According to vdW-DF-cx, LiAg₃ (space group Pm-3m) has a mean Fermi velocity of 10.06 10⁵ m/s, a shear modulus (Hill average) of 29.35 GPa, a Young's modulus (Hill average) of 78.83 GPa, an elastic constant C11 of 101.5 GPa, an elastic constant C12 of 74.72 GPa and an elastic constant C44 of 49.33 GPa.
At the WC level, PtLi (space group Pmmn) shows a density of states within about 0.2 eV of the Fermi level of 0.557 states/eV per atom and a mean Fermi velocity of 4.469 10⁵ m/s.